Simulation summary

Task: estimate the PBEsol ΔSCF on r2SCAN+rVV10 geometries result for a surface Mo atom (bonded to 10 Mo, and to Cl of the adsorbate; level with the adsorbate-free surface's top heavy atom; one of 8 alike) beside reacted WCl5 (split into ClW (on Mo) and 4 × Cl (on Mo)) on uncovered (110) face of molybdenum (surface coverage 0.89 nm⁻²) (remark: its lab check passed, but had no case like this; other products may be lower).
Answer: Mo 3d5/2 binding energy (referenced to the Fermi level, calibrated to one measured line) 227.63 eV and Mo 3d5/2 BE shift from the substrate signal -0.27 eV